{"compound": "CsCuS", "space_group": "P6_3/mmc", "method": "HSE06", "calculated bandgap energy [eV]": 1.38}
{"compound": "CsLaTl2I6", "space_group": "R3", "system": "using the RbLaTl2I6 cell parameters", "method": "PBEsol", "calculated bandgap energy [eV]": 2.61}
{"compound": "Heusler YCu2In", "method": "HSE12s", "calculated bandgap energy [eV]": 0.00}
{"compound": "ordered Ge0.5Si0.5C", "space_group": "P-6m2", "method": "DD-RSH-CAM", "calculated bandgap energy [eV]": 2.32}